Calculated properties

Task: estimate the r²SCAN+U result for monoclinic Sr2FePtO6 [P21/c] (T = 300 K).
Answer: upper cut-off frequency enclosing 50% of the integrated spectral thermal conductivity κ(ω) for 100 nm grains 70 cm^-1 and upper cut-off frequency enclosing 90% of the integrated spectral thermal conductivity κ(ω) for 100 nm grains 220 cm^-1

Q: What does r²SCAN+rVV10 give for monoclinic yttrium(III) telluride [C2/m] (T = 600 K)?
A: The upper cut-off frequency enclosing 50% of the integrated spectral thermal conductivity κ(ω) for 100 nm grains is 40 cm^-1 and the upper cut-off frequency enclosing 90% of the integrated spectral thermal conductivity κ(ω) for 100 nm grains is 115 cm^-1.